| Crystal | Symmetry | System | Theory | Shortest distance from Cl to the nearest Cl [Å] | Shortest distance from Cl to the nearest Si [Å] | Shortest distance from Cl to the nearest Ni [Å] | Shortest distance from Si to the nearest Si [Å] | Shortest distance from Si to the nearest Ni [Å] | Shortest distance from Ni to the nearest Ni [Å] |
|---|---|---|---|---|---|---|---|---|---|
| NiSi (nickel monosilicide) | Pnma, No. 62 | random distribution of Cl on the Si sublattice, 6.2 defects per 100 lattice sites, i.e. 12% of the Si sublattice | DFT-PBEsol | 2.95 | 2.79 | 2.15 | 2.53 | 2.20 | 2.35 |